Calculated properties

We ran DFT-r2SCAN on a Zn atom (bonded to 4 O at 1.88 to 2.13 Å) in InGaZnO4 in a low-density amorphous state at 5.53 g/cm³ (pristine structure from quench run 2) (remark: such values missed their lab check; a learned potential made the glass) and found that its C_Q (e²qQ/h) of ⁶⁷Zn is 29.4 MHz and its η (EFG) is 0.03.